kesterite copper zinc silicon selenide, Zn-site Al, 1 in 4 / LDA (remark: doubtful: it includes the strain energy of another functional's geometry) / substitutional energy: 0.70 eV
tantalum digermanide (TaGe2) (P3212), Ge-site As, 1 in 18 / PBEsol / substitutional energy: 0.13 eV
zinc thiochromite (ZnCr2S4) (I41/amd), Zn-site In, 1 in 4 / PBE / substitutional energy: 0.94 eV
TiTa2NbC4 (R3m), Hf substituting for Ti, 1 in 4 / PBE / substitutional energy: 0.00 eV
Al4P2AsSb (Pm), As-site Se, 1 in 4 / SevenNet-0 (machine-learned potential) / substitutional energy: -0.50 eV
elemental magnesium (Mg) (Fm-3m), substitutional Li, 1 in 27 / rSCAN / substitutional energy: -0.08 eV
SnSi5C6 (R3), Sn-site Sb, 1 in 4 / PBEsol / substitutional energy: 2.18 eV
YSc2InN4 (yttrium scandium indium nitride) (I-4m2), Y-site Zr, 1 in 4 / PBEsol / substitutional energy: -0.43 eV
Si3GeO8 (P1), Si-site Ga (site 1 of 3), 1 in 6 / r2SCAN (remark: doubtful: it includes the strain energy of another functional's geometry) / substitutional energy: 6.10 eV
Si2CGe (P3m1), Ge-site As, 1 in 9 / r2SCAN (remark: doubtful: it includes the strain energy of another functional's geometry) / substitutional energy: 0.06 eV
HfTi2C3 (hafnium titanium carbide) (P-3m1), Hf-site Na, 1 in 4 / PBE / substitutional energy: 7.12 eV
Mn-Fe-Co compound MnFe6Co (P4/mmm), Co-site Pd, 1 in 4 / r2SCAN (remark: doubtful: it includes the strain energy of another functional's geometry) / substitutional energy: 0.37 eV